We ran DFT (PBEsol) on diffusion of the Co vacancy along the coincidence interface of B20 CoSi(001) with N-terminated TiN(111) (matched at 6:15 surface cells, rotated by 0°, TiN strained by 1.5% and -2.4%) (remark: the same calculation in r2SCAN missed its lab check; an idealized interface; not relaxed in its magnetic state; the saddle's electronic state is unsure; the interface was relaxed in a higher electronic state) and found that its migration barrier along the easiest direction, referenced to bulk is -1.27 eV and its migration barrier in the easiest direction minus the bulk's, plus the segregation energy is -2.09 eV.

We ran DFT (PBEsol) on diffusion of the Al self-interstitial along the Σ7 (321)[-111] symmetric tilt grain boundary in CsCl-type RuAl (remark: not checked against measurements; a path might leave an antisite behind; may depend on the cell's width; the defect's lowest form includes an antisite, and might come apart) and found that its migration barrier along the easiest direction, referenced to bulk is 0.68 eV and its migration barrier in the easiest direction minus the bulk's, plus the segregation energy is -3.55 eV.